Within r²SCAN+U, Li2MoO3 (lithium molybdate(IV)) (P-1, triclinic) is found to have a formation energy from the elements of -2.16 eV atom⁻¹.